Calculated properties

Formula, Space group, System, Functional, Total magnetic moment per atom [μB per atom], experiment
SrRuO3, I4/mcm, -3% biaxial strain in the (001) plane, PBEsol, 0.25, "unstrained SrRuO3 (perovskite): saturation moment per atom 0.32 μB (approximate, ground state)"